Calculated properties

Formula  Symmetry  Case  Method  Remark  Result
BaGeTeO₆  P312, No. 149  Te on the Ge site (TeGe), in the growth that favours it most  r2SCAN with HSE06 band edges  further charges may be stable  defect formation energy of the +2 charge state for EF at the valence band edge -4.61 eV; defect formation energy of the +1 charge state for EF at the valence band edge -1.40 eV; defect formation energy of the 0 charge state for EF at the valence band edge 1.67 eV
BaY₂Si₂O₇F₂  P1̄, No. 2  substitutional Gd impurity at the Y site (GdY), site 2i at 0.32 0.19 0.96, in the growth that favours it most  r2SCAN with HSE06 band edges  -  defect formation energy of the 0 charge state for EF at the valence band edge -0.04 eV